Simulation summary

tetragonal Ba$_2$TiSnO$_6$ (space group P4/mmm) was studied in rigid-ion Morse (force field), where its volume per atom equals 13.4 Å^3/atom.
SbInSe2Te (space group R3m) was studied in HSE03 (remark: doubtful: the step to a band edge, which was taken from another method's bands, may not hold here), where its calculated direct band gap equals 0.479 eV.